Simulation summary

Q: What does DFT (r2SCAN) give for the (111) face of Ru2AlSn in Fm-3m (terminated by a half layer of Ru, with Al beneath)?
A: The vacuum work function is 4.58 eV.

Task: estimate the DFT (r2SCAN) result for the (001) face of Sr2Ag2Sn in C2/c (Sr-terminated, with Sn beneath).
Answer: vacuum work function 2.36 eV